DFT results

formula, system, theory, remark, result
"N-doped amorphous In-Ga-O (one N_O, In:Ga = 1:5)", "O site originally coordinated by three Ga atoms at 1.87, 1.91 and 1.92 Å", HISS, "a learned potential made the glass; not checked against measurements, and a related check on crystals missed; a single hole may be bound too weakly; one site in one model", effective correlation energy U 0.58 eV
interstitial-type H defect near the boundary of non-crystalline HfO2 on non-crystalline SiO2, "amorphous SiO2 layer, 2.3 Å away from interface 2, bonded to 1 oxygen when the charge is +1 and to 1 silicon when it is -1", r2SCAN, "one site in one model; includes a wider rearrangement of the stack; the H stays a proton, with its electrons on the stack's own atoms; not converged with the cell's size; its depth differs with its charge; the same calculation in HSE06 missed its lab check", effective correlation energy U (charge 0) -2.88 eV
O vacancy near the SiO2/polar-GaN interfaces, "0.7 Å from the Ga-face GaN (0001) interface (interface 1) into the amorphous SiO2, bonded to 2 Ga + 1 Si", r2SCAN, one site in one model; includes a wider rearrangement of the stack; the same calculation in HSE06 missed its lab check, effective correlation energy U (charge -1) 0.65 eV
a Si dangling bond (backed by two Si and one O) near the interface of Hf0.5Zr0.5O2/SiO2 on Si(001), "0.5 Å into the Si from interface 4, the lower (001) face of Si against SiO2", HSE06, one site in one model; this method failed its lab check, effective correlation energy U (charge 0) 0.85 eV
N_O defect in a-In-Ga-Zn-O with a cation ratio of In:Ga:Zn = 2:1:1, at an O position whose bonds measured 1.91 and 1.95 Å to Zn and 2.18 and 2.28 Å to In before the defect was created, HSE06, "a learned potential made the glass; not checked against measurements, and a related check on crystals missed; a single hole may be bound too weakly; one site in one model", effective correlation energy U 0.23 eV
interstitial-type O defect near the boundary of non-crystalline SiO2 on non-crystalline InGaZnO4, "at a depth of 3.0 Å in amorphous InGaZnO4 from interface 2, bonded to 1 In + 1 O for q = +1 and to 3 In for q = -2", TASK, one site in one model; includes a wider rearrangement of the stack; not converged with the cell's size; its depth differs with its charge; the same calculation in HSE06 missed its lab check, effective correlation energy U (charge -1) -1.38 eV
O interstitial in amorphous In-Ga-Zn-O (In:Ga:Zn = 3:1:1), "site relaxing to a peroxide at q = 0, first O: d(O–In) = 2.19, 2.24 Å, second O: d(O–Zn) = 2.05 Å, d(O–In) = 2.21, 2.22 Å", r2SCAN, "a learned potential made the glass; not checked against measurements, and a related check on crystals missed; a single hole may be bound too weakly; one site in one model", effective correlation energy U -0.02 eV
interstitial O2 in low-density a-InGaZnO4 (4.75 g/cm³), void-adjacent site whose q = 0 configuration is triplet O2 with neither O metal-bound, HSE06, "a learned potential made the glass; not checked against measurements, and a related check on crystals missed; one site in one model; includes a lasting rearrangement of the glass", effective correlation energy U 0.33 eV
O-vacancy defect near the interface between Si2N2O and Si(001), "a-Si2N2O side, 2.8 Å from interface 2, site with 2 Si nearest neighbors", HSE06, one site in one model; this method missed its lab check, effective correlation energy U (charge +1) -0.76 eV
O vacancy close to the GaN(0001)/Al2O3 interface, "depth 4.7 Å in a-Al2O3 from interface 2 with the N face (000-1) of GaN, site with 3 Al neighbours", TASK, one site in one model; includes a wider rearrangement of the stack; a lower structure may be missing; the same calculation in HSE06 missed its lab check, effective correlation energy U (charge +1) 0.37 eV
O vacancy near the interface of HfO2/SiO2 on Si(001), "in amorphous HfO2, 2.7 Å from the first SiO2/HfO2 interface (interface 2), site coordinated by 3 Hf", r2SCAN, one site in one model; a lower structure may be missing; the same calculation in HSE06 missed its lab check, effective correlation energy U (charge +1) 0.19 eV
O2 molecule at an interstitial site in amorphous InGaZnO with an In:Ga:Zn ratio of 2:1:2, "adjacent to a void, where the 0 charge state is a spin-triplet O2 molecule with one O coordinated to Zn at 2.36 Å and the other to no cation", DD-PBE0, "a learned potential made the glass; not checked against measurements, and a related check on crystals missed; one site in one model", effective correlation energy U 0.18 eV
V_Si near SiO2/4H-SiC on the polar (0001) and (000-1) faces, "0.7 Å into the 4H-SiC from interface 1, the Si face, (0001), of 4H-SiC against SiO2, at a site bonded to 3 C + 1 O", TASK, one site in one model; the defect moves or rebonds away from this site; includes a wider rearrangement of the stack; its rebonding leaves an atom further out short of a bond; a broken-symmetry spin state; the same calculation in HSE06 missed its lab check, effective correlation energy U (charge 0) -0.57 eV
interstitial O in non-crystalline In2O3, "where at net charge 0 the defect is a peroxide dumbbell, its two O ends bound to In at 2.21/2.45/2.57 Å and 2.18/2.23 Å respectively", HSE06 (relaxed in HSE06), "a learned potential made the glass; not checked against measurements, and a related check on crystals missed; one site in one model; a lower form of another sort isn't counted; the glass itself moved as HSE06 relaxed it", effective correlation energy U -1.23 eV
N_O defect in a-In-Ga-Zn-O with a cation ratio of In:Ga:Zn = 2:1:3, at an O position whose bonds measured 1.98 and 2.02 Å to Zn and 2.07 and 2.23 Å to In before the defect was created, DD-PBE0, "a learned potential made the glass; not checked against measurements, and a related check on crystals missed; a single hole may be bound too weakly; one site in one model", effective correlation energy U -0.04 eV
N_O defect in a-In-Ga-Zn-O with a cation ratio of In:Ga:Zn = 5:1:6, "at an O position whose bonds to Zn were 1.91, 1.93, 1.94 and 1.98 Å long before the defect was created", DD-PBE0, "a learned potential made the glass; not checked against measurements, and a related check on crystals missed; a single hole may be bound too weakly; one site in one model", effective correlation energy U 0.33 eV